Compound & Space group & Method & Energy of mixing from Cs2Se3 and K2Se3 in the Cmc21 structure [meV/atom] & Hole mass (harmonic mean over directions) [m_e] \\
\hline
KCsSe₃ & Cmc2₁ & LDA & 7.746 & 2.199 \\